| Formula | Space group | Method | Calculated band-gap energy [eV] |
|---|---|---|---|
| Al1 Ba3 F1 O4 | I4/mcm | GGA-PBEsol | 3.94 |